{"formula": "Zr2NiAs2 (zirconium nickel arsenide)", "sg": "P6_3/mmc", "case": "r2SCAN lattice parameters and atomic positions", "xc": "HSE06 hybrid DFT", "⟨vF⟩ [×10⁵ m/s]": 6.13}
{"formula": "ZB Ga0.75Sc0.25N containing 2.08% lutetium (cation basis)", "case": "unstressed, disorder represented by a single Ga35Sc12LuN48 quasirandom cell", "xc": "r²SCAN+rVV10", "volume per cation [Å^3]": 24.27}
{"formula": "amorphous HfO2 with 6.7 OH/nm²", "case": "reaction Hf(NMe2)4 → HfC8H24N4(H)* (in which the surface's O-H bond parts, with what it took from the surface in brackets; Hf(NMe2)4 = tetrakis(dimethylamido)hafnium) at a full inhibitor layer of trimethoxy(propyl)silane (bound by Si(nPr)(OMe)3 + H* → SiC5H13O2* + CH4O; 2.5 per nm²), 10 Pa gas pressure, 1.19 nm² cell", "xc": "transition-state theory on optB88-vdW//r²SCAN+rVV10", "remark": "not checked against measurements; an unconfirmed saddle; one patch of a glass that a learned potential made; the product can fall back, so it assumes a further step that takes 1 s; with estimated vibrations", "log10(net TOF / s⁻¹) at 150 °C, without competing reactions": -19.6, "log10(net TOF / s⁻¹) at 250 °C, without competing reactions": -19.8, "log10(net TOF / s⁻¹) at 350 °C, without competing reactions": -20.0}
{"formula": "a-InGaZnO4", "case": "O atom (neighbours Ga at 1.94 Å (which has 3 O), Zn at 1.94 Å (5 O), In at 2.18 Å (6 O), In at 2.20 Å (6 O); 3.75 Å from the defect) at an O vacancy holding one H (charge -1; as H on metal; the missing O was bonded to 1 In, 2 Ga and 1 Zn; nearest metals Ga at 2.0 Å, Zn at 2.0 Å, Ga at 2.2 Å, In at 2.4 Å and Zn at 3.3 Å)", "xc": "r2SCAN meta-GGA", "remark": "such values missed their lab check; a learned potential made the glass; it may ionize in a larger cell; metals trap two of the electrons, and in HSE06 such forms are almost never as stable as charge +1", "¹⁷O NMR quadrupolar coupling parameter C_Q [MHz]": -2.32, "η (EFG)": 0.61}